{"formula": "Co on the Al site at the coincidence interface between CoAl(110) and Si-terminated 3C-SiC(111)", "case": "one antisite in an interface area of 0.90 nm², surface-cell ratio 8:11, relative rotation 12.4°, mismatch accommodated in SiC (3.1%, -3.3%)", "xc": "r2SCAN", "remark": "not checked against measurements; an idealized interface, with no sites tried inside the SiC; the host has moments that may be an artifact; the interface was relaxed in a higher electronic state; includes a transfer of charge that parted faces wouldn't have", "free-surface segregation energy from a substitutional site in bulk CoAl (negative if bound) (antisite atom on the SiC fracture surface) [eV]": 1.53}